First-principles data

Within DFT-PBEsol, HgK$_2$SiTe$_4$ (I$\bar{4}$2m, No. 121) is found to have a lowest zone-centre optic mode frequency (negative when imaginary) of 27.81 1/cm.
Within r2SCAN+D3(BJ), TiSeS$_4$ (P2/m, No. 10) is found to have a theoretical smallest direct gap of 0.717 eV.
Ta5Nb (P-3m1) was studied in SCAN, where its density of states within about 0.2 eV of the Fermi energy equals 1.275 states/eV per atom.
PbFe4As10O22 (P-1) (+1% biaxial strain in the (001) plane, other dimensions held) was studied in DFT (LDA) (remark: not the ground state), where its net spin moment equals 0.54 μ_B/atom.
CrPSiO (Pmc2$_1$, No. 26) was studied in PET-OMat-S (machine-learned potential) (remark: not the ground state), where its lowest zone-centre optic mode frequency (negative when imaginary) equals -64.97 1/cm.
Within DFT (r2SCAN), TaNiSr$_2$O$_6$ (Fm$\bar{3}$m, No. 225) (ISPIN = 1) is found to have a unit-cell parameter a of 7.828 Å, a density ρ of 7.075 g/cm^3 and an average nearest-neighbor distance of 2.109 Å.
Pd$_5$Co (R32, No. 155) was studied in MEAM (force field), where its Hill shear modulus equals 75.60 GPa, its modulus of elasticity (Hill average) equals 204.8 GPa, its elastic stiffness coefficient c$_{11}$ equals 352.0 GPa, its elastic stiffness coefficient c$_{12}$ equals 197.2 GPa, its elastic stiffness coefficient c$_{13}$ equals 160.8 GPa and its elastic stiffness coefficient c$_{33}$ equals 376.0 GPa.
BiLuLa$_3$Sb$_3$ (Amm2, No. 38) (+1.5% biaxial strain parallel to (001)) was studied in DFT-PBEsol, where its density of states within about 0.2 eV of the Fermi energy equals 0.150 states/eV per atom, its energy relative to the unstrained structure equals 4.554 meV per atom and its ⟨σ$_∥$⟩ (tension positive) equals 1.514 GPa.
Within hybrid DFT (HSE06), Mg$_3$Cd$_4$S$_2$Se$_5$ (R3m, No. 160) is found to have a theoretical smallest direct gap of 1.277 eV.
MoZn$_2$O$_4$ (C2/c, No. 15) (+1.2% strain applied along the [010] axis) was studied in DFT (r2SCAN), where its unit-cell parameter a equals 7.857 Å, its cell length b equals 11.05 Å, its unit-cell edge length c equals 4.777 Å, its density ρ equals 5.154 g/cm^3, its average nearest-neighbor distance equals 1.863 Å and its minimum first-shell coordination distance d$_{min}$ of Mo equals 1.774 Å.
Co$_8$MoWTa$_2$ (P3m1, No. 156) was studied in DFT-PBEsol, where its atomic volume equals 11.9 Å3/atom.
ZrTh$_2$O$_6$ (P$\bar{3}$m1, No. 164) was studied in DFT (r2SCAN), where its atomic volume equals 13.5 Å3/atom.